Compound & Symmetry & Theory & Lowest zone-center optical phonon frequency (negative if imaginary) [cm⁻¹] \\
\hline
monoclinic Na2AuGaF6 & C2/m & PET-MAD-S 1.6 (machine-learned potential) & 65.30 \\